| formula | symmetry | theory | DOS within ~0.4 eV of EF [states/eV per atom] | spin polarisation near the Fermi level [%] | largest atomic spin magnetic moment [μB] |
|---|---|---|---|---|---|
| Fe5Co2Ni5 | C2/m | r²SCAN | 0.648 | -59.42 | 3.044 |